When a substitutional barium impurity at the zirconium site in monoclinic zirconium(IV) oxide (spin-1/2 center with charge -1 and roughly C1 symmetry) is calculated with DD-PBE0 on HSE06 geometries (remark: this charge is never the stable one), the net spin on all the Ba atoms is 0.02 electrons, the net spin on all the O atoms is 1.00 electrons and the net spin on all the Zr atoms is -0.03 electrons.